DFT results

[transition-state theory on optB88-vdW//r²SCAN+rVV10] hydroxyl-covered (-111) face of monoclinic-phase HfO2 with 2.3 singly coordinated and 2.3 bridging OH species per nm², reaction O-[C3H9Si]* + HfCl4 → O-HfCl3* + [C3H9Si]Cl at a full inhibitor layer of (dimethylamino)trimethylsilane (bound by SiMe3(NMe2) + H* → SiC3H9* + C2H7N; 3.1 per nm²), less one molecule per cell,, 1.31 nm² cell, gas at 10 Pa (remark: not checked against measurements; the reference layer relaxed to a lower form; with estimated vibrations): log10 of the forward rate constant from the adsorbed state (s⁻¹) at 250 °C = -0.3